First-principles data

With GGA-PBEsol, we obtain for NbCu2 (P6/mmm, no. 191) a wavenumber of the lowest-lying optical phonon at the Brillouin zone centre (negative if imaginary) of 109.9 1/cm.
With SevenNet-0 (machine-learned potential), we obtain for Hg2Mg5S7 (I-4m2, no. 119) a wavenumber of the lowest-lying optical phonon at the Brillouin zone centre (negative if imaginary) of 23.66 1/cm.
With SevenNet-0 (machine-learned potential), we obtain for Mn2CrSnS6 (R3, no. 146) a wavenumber of the lowest-lying optical phonon at the Brillouin zone centre (negative if imaginary) of 59.45 1/cm.
With SevenNet-l3i5 (machine-learned potential), we obtain for CuPdCo2O4 (P2/m) a wavenumber of the lowest-lying optical phonon at the Brillouin zone centre (negative if imaginary) of -46.91 1/cm.
With SevenNet-l3i5 (machine-learned potential), we obtain for ThSeF2 (Pmmn, no. 59) a wavenumber of the lowest-lying optical phonon at the Brillouin zone centre (negative if imaginary) of 42.33 1/cm.
Calculations on Cu2CdSiSe4 (I-42m) with PET-MAD-S 1.6+D3(BJ) (machine-learned potential) yield a wavenumber of the lowest-lying optical phonon at the Brillouin zone centre (negative if imaginary) of 42.99 1/cm.
With GFN1-xTB (tight binding), we obtain for SnSi5 (R32, no. 155) a wavenumber of the lowest-lying optical phonon at the Brillouin zone centre (negative if imaginary) of 57.11 1/cm.
With GGA-PBEsol, we obtain for Ti4Mo3 (R-3m, no. 166) a wavenumber of the lowest-lying optical phonon at the Brillouin zone centre (negative if imaginary) of 88.03 1/cm.
With HSE, we obtain for Y2NiZn (P4/mmm, no. 123) a wavenumber of the lowest-lying optical phonon at the Brillouin zone centre (negative if imaginary) of 90.20 1/cm.
With EAM (force field), we obtain for PdCo4Ag (F-43m, no. 216) a wavenumber of the lowest-lying optical phonon at the Brillouin zone centre (negative if imaginary) of 50.80 1/cm.
With GGA-PBEsol, we obtain for YSc2Ge4 (Immm, no. 71) a wavenumber of the lowest-lying optical phonon at the Brillouin zone centre (negative if imaginary) of 50.39 1/cm.
Calculations on Cs2SeO3 (cesium selenite) (P321, no. 150) with PET-OMAD-S (machine-learned potential) yield a wavenumber of the lowest-lying optical phonon at the Brillouin zone centre (negative if imaginary) of -34.06 1/cm.
With PET-MAD-S 1.6 (machine-learned potential), we obtain for galena (lead sulfide) (-0.5% biaxial strain in the (110) plane) a wavenumber of the lowest-lying optical phonon at the Brillouin zone centre (negative if imaginary) of 73.10 1/cm.
With r2SCAN+D3(BJ), we obtain for C34H26 (P-1) (remark: doubtful: the cell isn't fully relaxed) a wavenumber of the lowest-lying optical phonon at the Brillouin zone centre (negative if imaginary) of 56.90 1/cm.
Calculations on LiCa2AgP2 (P-6m2) with SOGGA11 yield a wavenumber of the lowest-lying optical phonon at the Brillouin zone centre (negative if imaginary) of 63.33 1/cm.
Calculations on CuGa2PSe2 (I-4m2) with PET-MAD-S 1.6 (machine-learned potential) yield a wavenumber of the lowest-lying optical phonon at the Brillouin zone centre (negative if imaginary) of 63.77 1/cm.